Computed values

At the PBEsol on r2SCAN+rVV10 geometries level, a shorted metal-ferroelectric-metal structure of Pca2_1 HfO$_2$(111) with Ru(0001) as top and bottom electrodes (6 cation planes thick, hcp Ru strained to fit the film, abrupt single-domain model, polarization counted from cubic fluorite, with 1/2 N added for each outermost cation at its top interface) (remark: not checked against measurements) shows a difference between the polarities in the two interfaces' mean electron barrier (polarized up minus down) of -0.05 eV and an energy difference between the polarities (polarized up minus down) of -0.42 J/m². According to TASK on r2SCAN+rVV10 geometries, a shorted capacitor of polar (Pca21) Hf0.5Zr0.5O2 (001) between Ta-ended TaN(111) electrodes (8 cation planes thick, ordered alloy, rock-salt TaN strained to fit the film, abrupt single-domain model, polarization counted from cubic fluorite, with 1/2 O removed and 1/2 F added for each outermost cation at its top interface) (remark: not checked against measurements; an electrode reconstructed) has a difference between the polarities in the two interfaces' mean electron barrier (polarized up minus down) of -0.26 eV. According to PBEsol on r2SCAN+rVV10 geometries, a shorted metal-ferroelectric-metal structure of Pca2_1 ZrO$_2$(111) with Ru(0001) as top and bottom electrodes (6 cation planes thick, hcp Ru strained to fit the film, abrupt single-domain model, polarization counted from cubic fluorite, with 1 O added for each outermost cation at its top interface) (remark: not checked against measurements) has a difference between the polarities in the two interfaces' mean electron barrier (polarized up minus down) of -0.28 eV and an energy difference between the polarities (polarized up minus down) of -0.39 J/m². At the r2SCAN+rVV10 level, a hexagonal wurtzite Al$_{0.67}$Sc$_{0.33}$N(0001) slab between the Ti-terminated (111) surfaces of two TiN electrodes shorted together (8 cation planes thick, ordered alloy with zigzag chains of the rarer cation, rock-salt TiN strained to fit the film, single domain, with 1/3 F added for each outermost cation at its top interface) (remark: not checked against measurements; the electrode is strained by up to 5.6%; an interface reacted; a band edge is near the Fermi level in r2SCAN+rVV10, so carriers may spill into the film) shows a difference between the polarities in the two interfaces' mean electron barrier (polarized up minus down) of -0.11 eV. According to RPBE on r2SCAN+rVV10 geometries, the short-circuited Ru/wz-Al$_{0.67}$Sc$_{0.33}$N/Ru heterostructure with all layers (0001)-oriented (8 cation planes thick, ordered alloy with zigzag chains of the rarer cation, hcp Ru strained to fit the film, abrupt single-domain model, with 1/3 N removed for each outermost cation at its top interface) (remark: not checked against measurements) has a difference between the polarities in the two interfaces' mean electron barrier (polarized up minus down) of -0.41 eV and an energy difference between the polarities (polarized up minus down) of 0.49 J/m². According to r2SCAN+rVV10, a shorted MIM capacitor with a wurtzite AlN(0001) dielectric and Pt(111) electrodes (8 cation planes thick, fcc Pt strained to fit the film, single domain, with 1/3 F added for each outermost cation at its top interface) (remark: not checked against measurements; an electrode reconstructed; an interface reacted) has a difference between the polarities in the two interfaces' mean electron barrier (polarized up minus down) of -0.14 eV, an energy difference between the polarities (polarized up minus down) of -0.28 J/m² and a voltage on the top electrode that makes both polarities equally stable (to first order) of 0.10 V. At the LDA on r2SCAN+rVV10 geometries level, ferroelectric orthorhombic (Pca2_1) Hf$_{0.5}$Zr$_{0.5}$O$_2$(111) sandwiched between short-circuited Pt(111) electrodes (6 cation planes thick, ordered alloy, fcc Pt strained to fit the film, abrupt single-domain model, polarization counted from cubic fluorite, with Si in place of all the outermost cations at its top interface) (remark: not checked against measurements; an electrode reconstructed; rough, as the potential in the film isn't linear) shows a difference between the polarities in the two interfaces' mean electron barrier (polarized up minus down) of -0.91 eV. At the TASK on r2SCAN+rVV10 geometries level, a shorted capacitor of wurtzite Al0.67Sc0.33N (0001) on Ti-ended TiN(111) and under W(110) (8 cation planes thick, ordered alloy with zigzag chains of the rarer cation, rock-salt TiN and bcc W strained to fit the film, abrupt single-domain model) (remark: not checked against measurements; the bottom electrode is strained by up to 5.6%) shows a difference between the polarities in the two interfaces' mean electron barrier (polarized up minus down) of -0.37 eV.